PBEsol run on fluorite-type PtAl2 [Fm-3m] (remark: without LO-TO splitting) finished: highest Γ-point phonon frequency = 299 cm-1
r2SCAN0 run on Ga2AlP2N [I-4m2, tetragonal] finished: calculated E_g (direct) = 2.430 eV